Computed values

compound	functional	remark	log10 of the forward rate constant in s⁻¹ (200 °C, per site at unit coverages)	log10 of the forward rate constant in s⁻¹ (300 °C, per site at unit coverages)	log10 of the forward rate constant in s⁻¹ (400 °C, per site at unit coverages)	log10 of the backward rate constant in s⁻¹ (300 °C, per site at unit coverages)
reaction Ti(CH3)2* + H* → Ti(CH3)* + CH4* on Si/Ti-terminated C54-TiSi2(131) (axes a < b < c)	harmonic transition-state theory on RPBE//rev-vdW-DF2	the saddle is only one stage's, and another may be higher; DFT didn't follow the whole path	-1.2	1.4	3.2	4.7